Crystal  Case  Method  Remark  Result
substrate-free film of 4 cation layers cut parallel to (110) from crystalline GeO2 of the α-PbO2 structure type (Pbcn)  indices in the a, b, c = 4.3, 5.3, 4.8 Å setting, adsorbate-free  r2SCAN+rVV10  not checked against measurements  average cation Bader charge in cation layer 1 from the surface (averaged over both surfaces) 2.52 e; average cation Bader charge in cation layer 2 from the surface (averaged over both surfaces) 2.59 e
unsupported (101) nanosheet comprising 8 cationic layers of orthorhombic Pbcn-ZrO2  H2O adsorbed on both surfaces at 2 per 41 Å² each, indexed to lattice parameters 5.0, 5.6 and 5.2 Å  r2SCAN+rVV10  not checked against measurements; the Pbcn crystal isn't quite a minimum; it may have no barrier to the lower form; only metastable  average cation Bader charge in cation layer 1 from the surface (averaged over both surfaces) 2.66 e; average cation Bader charge in cation layer 2 from the surface (averaged over both surfaces) 2.70 e; average cation Bader charge in cation layer 3 from the surface (averaged over both surfaces) 2.68 e; average cation Bader charge in cation layer 4 from the surface (averaged over both surfaces) 2.68 e
free-standing (100) slab of polar orthorhombic (Pca21) HfO2 with 4 cation layers  polar c axis, coverage of 2 H2O per 25 Å² on each face  r2SCAN+rVV10  not checked against measurements  average cation Bader charge in cation layer 1 from the surface (averaged over both surfaces) 2.68 e; average cation Bader charge in cation layer 2 from the surface (averaged over both surfaces) 2.66 e
free-standing (100) slab of polar orthorhombic (Pca21) Hf0.5Zr0.5O2 with 8 cation layers  polar axis along c, alternating Hf and Zr planes, 2 H2O adsorbed per 26 Å² surface cell on each side  r2SCAN+rVV10  not checked against measurements  mean QTAIM charge of the cations in cation plane 1 from the surface at the positive end of the polarization 2.66 e; mean QTAIM charge of the cations in cation plane 2 from the surface at the positive end of the polarization 2.67 e; mean QTAIM charge of the cations in cation plane 3 from the surface at the positive end of the polarization 2.67 e; mean QTAIM charge of the cations in cation plane 4 from the surface at the positive end of the polarization 2.67 e; mean QTAIM charge of the cations in cation plane 5 from the surface at the positive end of the polarization 2.67 e; mean QTAIM charge of the cations in cation plane 6 from the surface at the positive end of the polarization 2.67 e
free-standing α-Al2O3 in the corundum structure (R-3c, (01-12) slab, thickness = 8 cation layers)  top and bottom surfaces each with 1 O swapped for as many NH per 24 Å², Miller indices of the 4.8 × 4.8 × 13.0 Å cell  r2SCAN+rVV10  not checked against measurements  average cation Bader charge in cation layer 1 from the surface (averaged over both surfaces) 2.48 e; average cation Bader charge in cation layer 2 from the surface (averaged over both surfaces) 2.51 e; average cation Bader charge in cation layer 3 from the surface (averaged over both surfaces) 2.52 e; average cation Bader charge in cation layer 4 from the surface (averaged over both surfaces) 2.52 e
a free-standing (100) film of 2 cation layers cut from body-centred tetragonal (P42/mnm) GaN  indexed on a 5.5 × 5.5 × 3.2 Å cell, bare  r2SCAN+rVV10  not checked against measurements  average cation Bader charge in cation layer 1 from the surface (averaged over both surfaces) 1.61 e
free-standing (101)-cut membrane of rutile-structured TiO2 (P42/mnm) comprising 6 cationic layers  (2×1) cell, NH-for-O substitution at a coverage of 2 per 50 Å² on each side  r2SCAN+rVV10  not checked against measurements  average cation Bader charge in cation layer 1 from the surface (averaged over both surfaces) 2.24 e; average cation Bader charge in cation layer 2 from the surface (averaged over both surfaces) 2.33 e; average cation Bader charge in cation layer 3 from the surface (averaged over both surfaces) 2.36 e
isolated slab of 10 cation layers cut parallel to the (010) plane of β-Ga2O3 (space group C2/m)  H2O adsorbed on both surfaces at 10 per 69 Å² each, indexed to lattice parameters 12.2, 3.0 and 5.8 Å  r2SCAN+rVV10  not checked against measurements  average cation Bader charge in cation layer 1 from the surface (averaged over both surfaces) 1.96 e; average cation Bader charge in cation layer 2 from the surface (averaged over both surfaces) 1.96 e; average cation Bader charge in cation layer 3 from the surface (averaged over both surfaces) 1.96 e; average cation Bader charge in cation layer 4 from the surface (averaged over both surfaces) 1.95 e; average cation Bader charge in cation layer 5 from the surface (averaged over both surfaces) 1.95 e
free-standing (100) film of 4 cation layers cut from body-centred tetragonal (P42/mnm) ZnO  indices in the a, b, c = 5.5, 5.5, 3.3 Å setting, adsorbate-free  r2SCAN+rVV10  not checked against measurements  average cation Bader charge in cation layer 1 from the surface (averaged over both surfaces) 1.26 e; average cation Bader charge in cation layer 2 from the surface (averaged over both surfaces) 1.27 e